| formula | case | functional | remark | lower limit of log10 of the uptake rate on O-covered Mo over that on SiO2 (150 °C) | lower limit of log10 of the uptake rate on O-covered Mo over that on SiO2 (250 °C) | lower limit of log10 of the uptake rate on O-covered Mo over that on SiO2 (350 °C) | upper limit of log10 of the uptake rate on O-covered Mo over that on SiO2 (150 °C) | upper limit of log10 of the uptake rate on O-covered Mo over that on SiO2 (250 °C) | upper limit of log10 of the uptake rate on O-covered Mo over that on SiO2 (350 °C) |
|---|---|---|---|---|---|---|---|---|---|
| Mo(110), with half a layer of O in threefold hollows (2×1) versus amorphous SiO2 with 4.1 OH per nm² | initial uptake of RuO4 with no inhibitor, precursor at 10 Pa | transition-state theory on optB88-vdW//r2SCAN+rVV10 (no better than guessing on published processes) | r2SCAN+rVV10 missed its lab check on sticking probabilities; first steps on ideal surfaces, not a film's selectivity; one patch of a glass that a learned potential made; the limits are for a further step that takes 1 s or no time; the slab has a lower form; this approach missed its lab check on selectivity; uptake on O-covered Mo may be too high | 10.1 | 9.0 | 8.2 | 22.2 | 21.1 | 20.3 |